Compound	Space group	Case	Functional	Remark	Result
Ir₃PtCoNi	Pm	SL with (m, n) = (1, 1)	PBEsol	-	mass density 18.53 g/cm³; mean nearest-neighbour distance 2.560 Å; a-axis length 4.648 Å; cell parameter along the b axis 2.685 Å; c 12.78 Å; β (conventional cell) 90.06 degrees
NiSnN₂	I4̄2d	-	WC	-	DOS near EF (about ±0.4 eV) 0.697 states/eV per atom
VRu2Si	Fm-3m	-	PET-OMat-S (machine-learned potential)	not the ground state	average volume per atom 13.1 Å³ per atom
ordered Pd₃Al₀.₅In₀.₅	Fm3̄m	SL with (m, n) = (1, 1)	PBEsol	-	elastic Debye temperature θD 302.9 K
LaPdGe₂	Cmcm	-	PBEsol	-	DOS near EF (about ±0.4 eV) 0.413 states/eV per atom
PdAg2Au2	Pmmn	2 + 2 superlattice	r2SCAN	-	formation energy per atom -0.09 eV atom⁻¹
Ti₄Ni₃Pt₃	C2/m	SL with (m, n) = (2, 2)	r2SCAN	-	mean separation ⟨d⟩ between platinum and its 12 closest neighbors 2.773 Å; mean separation ⟨d⟩ between nickel and its 12 closest neighbors 2.679 Å
Fe₄Pt₆CoNi	P4/mmm	SL with (m, n) = (1, 1)	PET-OMat-S (machine-learned potential)	-	bulk modulus K 174 GPa
SrCu₂O₂	I4₁/amd	-	r2SCAN	-	average volume per atom 14.7 Å³ per atom
HfTiAg2	P4mm	1 + 1 superlattice	r2SCAN	-	formation energy per atom -0.06 eV atom⁻¹
Li₂TaNbFe₂Sn₂	P4̄m2	SL with (m, n) = (1, 1)	PBEsol	-	formation energy per atom -0.25 eV atom⁻¹
TaFe₂Pt	P4/mmm	-	vdW-DF	-	total magnetic moment per atom 0.69 μ_B/atom